Computed values

[optB88-vdW//rev-vdW-DF2] the reaction MoO2(NH)Cl2* → MoO2Cl2* + NH* on Mo/N-terminated β-Mo2N(001) (remark: the same calculation in rev-vdW-DF2 missed its lab check): activation barrier from the adsorbed reactant = 1.33 eV
[ωB97X-D3(BJ)] gaseous ScI2⁻, singlet, anion of: scandium diiodide: zero-point energy = 0.031 eV
[HSE06 hybrid DFT] ordered Sc₀.₁₂₅Al₀.₈₇₅N [Cm], Mo interstitial, ordered alloy (remark: a lower state may be missing; less sure for a partly filled d or f shell; the host's gap may be too narrow; this method missed its lab check): transition level above valence band (+3/+2) = 1.92 eV, transition level below conduction band (+3/+2) = 3.45 eV, transition level above valence band (+2/+1) = 2.74 eV, transition level below conduction band (+2/+1) = 2.64 eV, transition level above valence band (+1/0) = 3.99 eV, transition level below conduction band (+1/0) = 1.38 eV
[r2SCAN meta-GGA] Ga₂O₃ in the amorphous phase, H atom (neighbours Ga at 1.68 Å (which has 2 O), Ga at 1.90 Å (4 O); nearest O at 2.32 and 2.45 Å) at an O vacancy holding one H (charge -1; as H on metal; the missing O was bonded to 4 Ga; nearest metals Ga at 1.2 Å, Ga at 1.5 Å, Ga at 3.2 Å, Ga at 3.4 Å and Ga at 3.4 Å) (remark: such values missed their lab check, which had only other elements; a learned potential made the glass; metals trap two of the electrons, and in HSE06 such forms are almost never as stable as charge +1): quadrupole coupling C_Q of ²H = 0.062 MHz, field-gradient asymmetry η = 0.26
[HSE06 band edges on the r2SCAN+rVV10 line-up] short-circuited thin-film capacitor of (001)-oriented P4mm PbTiO₃ contacted by the SrO planes of two SrRuO₃(001) electrodes, 17 cation planes thick, ending in TiO2, cubic perovskite SrRuO3 strained to fit the film, abrupt single-domain model, with Hf in place of all the outermost cations at its top interface, polarized away from the top interface (remark: this method missed its lab check; sensitive to spin; carriers spilled into the film in r2SCAN+rVV10, so barriers and fields reflect a pinned band edge, not the interface): electron barrier (interface that the polarization points away from) = 1.51 eV, electron barrier (interface that the polarization points toward) = 0.09 eV, hole barrier (interface that the polarization points away from) = 1.36 eV, hole barrier (interface that the polarization points toward) = 2.77 eV
[HSE06 on r2SCAN geometries] amorphous InGaZnO4 of low density (5.24 g/cm³), O atom (bonded to 1 Ga and 2 Zn; 3.73 Å from the defect) at interstitial H (charge +1; as a hydroxyl; nearest metals Ga at 2.4 Å, Zn at 2.4 Å, In at 3.1 Å, Ga at 3.3 Å and Ga at 3.3 Å) (remark: such values missed their lab check; a learned potential made the glass): quadrupole coupling C_Q of ¹⁷O = 4.01 MHz
[r2SCAN meta-GGA] Al₂O₃ [R-3c], corundum structure, under hydrostatic tension (remark: past the first instability in r2SCAN): distance between the Al-O neighbours that the load stretches most (at 10% mean linear strain) = 2.046 Å, distance between the Al-O neighbours that the load stretches most (at 11% mean linear strain) = 2.095 Å, distance between the Al-O neighbours that the load stretches most (at 12% mean linear strain) = 2.141 Å, distance between the Al-O neighbours that the load stretches most (at 13% mean linear strain) = 2.191 Å, distance between the Al-O neighbours that the load stretches most (at 14% mean linear strain) = 2.254 Å
[transition-state theory on optB88-vdW//r2SCAN+rVV10 (no better than guessing on published processes)] bare W(110) vs. amorphous Si₃N₄ (4.3 nm⁻² NH₂, 4.3 nm⁻² NH), initial uptake of Mo(CO)6 after the inhibitor (dimethylamino)trimethylsilane (100 Pa; a full layer wherever it stays), precursor pressure of 10 Pa (remark: r2SCAN+rVV10 missed its lab check on sticking probabilities; first steps on ideal surfaces, not a film's selectivity; one patch of a glass that a learned potential made; the slab has a lower form; this approach missed its lab check on selectivity; uptake on W(110) is rough): log10 of the uptake rate on W(110) over that on Si3N4 (150 °C) = 8.2, log10 of the uptake rate on W(110) over that on Si3N4 (250 °C) = 6.3, log10 of the uptake rate on W(110) over that on Si3N4 (350 °C) = 5.0